B₂NP (R3m), (11-20)-oriented surface, 7.3 Å thick by revPBE → electron affinity 4.69 eV